MgZn2Al2 [I4/mmm], (100) surface, 7.7 Å film / TM (remark: doubtful) / WF 4.14 eV